crystal, space group, case, method, remark, result
AgAl3As2Te2, P-4m2, electrons, r2SCAN + spin-orbit coupling, "The undoped crystal's own electrons and holes change the coefficient by 10 μV/K or more up to 10¹⁸ per cm³ at 900 K, and the second set's often at heavier doping and lower temperature too. Those values hang on the gap, and on giving electrons and holes the same relaxation time. r2SCAN usually makes a gap too narrow. HSE06 gives these bands a gap of 1.46 eV", peak τ-scaled power factor σS²/τ at 300 K under the constraint abs(S) ≥ 100 μV K⁻¹ 4.4 ×10¹⁰ W/(m K² s); peak τ-scaled power factor σS²/τ at 600 K under the constraint abs(S) ≥ 100 μV K⁻¹ 14 ×10¹⁰ W/(m K² s)
GaCuGeS4, No. 82, T = 300 K, DFT (r2SCAN), -, "single-grain lattice thermal conductivity κ_l (a axis, 100 nm grain) 4.3 W/m·K; grain-interior phonon thermal conductivity parallel to b at 100 nm grain size 4.3 W/m·K; single-grain lattice thermal conductivity κ_l (c axis, 100 nm grain) 4.9 W/m·K"
Li2NaAsO4, No. 31, -, DFT (r2SCAN), signs depend on the cell's orientation, piezoelectric modulus e15 0.21 C/m2; piezoelectric modulus e24 0.30 C/m2; piezoelectric modulus e31 0.42 C/m2; piezoelectric modulus e32 0.23 C/m2; piezoelectric modulus e33 -0.73 C/m2
molybdenum difluoride dioxide, No. 63, -, r2SCAN+rVV10, -, vibrational Helmholtz energy A_vib at 50 K 71 meV per atom; vibrational Helmholtz energy A_vib at 100 K 69 meV per atom; vibrational Helmholtz energy A_vib at 200 K 59 meV per atom; vibrational Helmholtz energy A_vib at 298 K 41 meV per atom; vibrational Helmholtz energy A_vib at 600 K -49 meV per atom; vibrational Helmholtz energy A_vib at 1000 K -222 meV per atom